DFT results

Task: estimate the MACE-MPA-0 (machine-learned potential) result for orthorhombic ordered In0.5Ga0.5N (Pmn2_1) (uniaxially strained by +1% along [010]).
Answer: energy relative to the unstrained cell 0.820 meV/atom and uniaxial stress, positive in tension 1.932 GPa

Q: What does EAM (force field) give for Au (Fm-3m) (-2.25% biaxial strain in the (001) plane, other dimensions held)?
A: The energy relative to the unstrained cell is 19.74 meV/atom and the mean in-plane stress, positive in tension is -8.782 GPa.

Q: What does SevenNet-0 (machine-learned potential) give for tetragonal TiTaCo6 (P4/mmm) (uniaxially strained by +1.5% along [100])?
A: The energy relative to the unstrained cell is 0.777 meV/atom and the uniaxial stress, positive in tension is 1.422 GPa.

Task: estimate the MACE-MPA-0 (machine-learned potential) result for orthorhombic HfNiSi2 (Pmn2_1) (uniaxially strained by -1.5% along [100]).
Answer: energy relative to the unstrained cell 1.666 meV/atom and uniaxial stress, positive in tension -2.611 GPa

Task: estimate the PET-MAD-S 1.6 (machine-learned potential) result for Zr2PtNiSn2 (R3m) (+3% uniaxial strain along [1-100]).
Answer: energy relative to the unstrained cell 8.265 meV/atom and uniaxial stress, positive in tension 4.267 GPa

Q: What does RPBE give for rhombohedral InGaPAs (R3m) (+1.5% (0001) biaxial strain)?
A: The energy relative to the unstrained cell is 4.149 meV/atom and the mean in-plane stress, positive in tension is 1.778 GPa.

Q: What does revTPSS give for GaAlN2 (P3m1) (+1% biaxial strain in the (0001) plane) (remark: doubtful: it includes the strain energy of another functional's geometry)?
A: The energy relative to the unstrained cell is 0.789 meV/atom.

Q: What does r2SCAN+D3(BJ) give for C (Fd-3m) (-1% biaxial strain in the (111) plane)?
A: The energy relative to the unstrained cell is 5.114 meV/atom and the mean in-plane stress, positive in tension is -13.64 GPa.